Calculated properties

Task: estimate the r²SCAN result for cubic HfNbMn₂(110) surface in Fm-3m (8.7 Å thick film) (remark: doubtful: it includes the strain energy of another functional's geometry).
Answer: surface energy γ 2.1 J/m2

Task: estimate the LDA result for Ga substituting for Sn (3-fold site) in Sn3O4 in P21/c (1 in 12) (remark: doubtful: differences from other cells or methods may come from unequal k-meshes, smearings or other settings).
Answer: highest spin magnetic moment among all atomic sites 0.594 μB

Task: estimate the r²SCAN result for Ca substituting for Cu in stannite Cu2ZnGeS4 in I-42m (1 in 10).
Answer: ΔE_sub -1.5 eV

Task: estimate the AM05 result for orthorhombic YNbN₂(100) surface in Pnma (8.4 Å thick film).
Answer: ionisation energy 3.4 eV

Task: estimate the HSEsol result for monoclinic SrPO₃F(001) surface in P2₁/c (10.3 Å thick film).
Answer: theoretical direct band gap 6.617 eV

Q: What does MS-PBEl give for hcp Sn(10-11) surface in P6₃/mmc (10.2 Å thick film)?
A: The average DOS within approximately ±0.2 eV of the Fermi level is 0.617 states/eV per atom.

Task: estimate the r²SCAN+D3(BJ) result for a P substitutional on S (PS) (site 2 of 3) in orthorhombic Sr₂ZnS₃ in Pnma (site fraction 1/24) (remark: doubtful: it includes the strain energy of another functional's geometry).
Answer: ΔE_sub 3.3 eV

Task: estimate the r²SCAN+rVV10 result for trigonal Cd₃S₂Te in P3m1.
Answer: average volume per atom 28 A^3/atom

Task: estimate the SevenNet-l3i5 (machine-learned potential) result for the neutral Se self-interstitial (Seᵢ) in orthorhombic Sc₄CSe₃ in Cmmm (supercell size: 32 atoms, reference: pure elements).
Answer: defect formation energy 1.5 eV

Q: What does vdW-DF3-opt2 give for monoclinic LaYFe₂CGe₂ in Cm?
A: The average DOS within approximately ±0.2 eV of the Fermi level is 0.546 states/eV per atom.

Q: What does TASK give for Mo substituting for W in VWCr2 in P4/mmm (1 in 8)?
A: The average DOS within approximately ±0.4 eV of the Fermi level is 0.564 states/eV per atom.

Task: estimate the GGA-PBEsol result for hexagonal Pd₃Ag in P6₃/mmc.
Answer: average DOS within approximately ±0.2 eV of the Fermi level 1.186 states/eV per atom

Task: estimate the r²SCAN result for a neutral Ne interstitial in Hf4NbC4 in I4/m (36-atom cell).
Answer: largest atomic shift in the host crystal 0.461 Å

Task: estimate the GGA-PBEsol result for rhombohedral RbSbTe₂(11-20) surface in R3m (4.4 Å thick film).
Answer: CBM depth below vacuum 2.5 eV

Q: What does GGA-PBEsol give for monoclinic ordered LiTe₀.₅S₁.₅(010) surface in P2₁/c (17.0 Å thick film)?
A: The surface energy γ is 0.5 J/m2.

Q: What does rev-vdW-DF2 give for a two-dimensional (2D) nanosheet of monoclinic WMoSTe₃ in P2₁/m (1 ML)?
A: The heat of formation is -0.3 eV per atom.